DFT results

wurtzite manganese telluride (P63mc, #186), (11-20) surface, film thickness 8.9 Å | LDA (remark: not the ground state) | average DOS within approximately ±0.2 eV of the Fermi level: 0.580 states/eV per atom | spin polarization near the Fermi level: -59.58 % | largest atomic spin magnetic moment: 4.242 μ_B
PuOBr (P4/nmm), (100) surface, 10.1 Å film | optPBE-vdW | largest atomic spin magnetic moment: 5.026 μ_B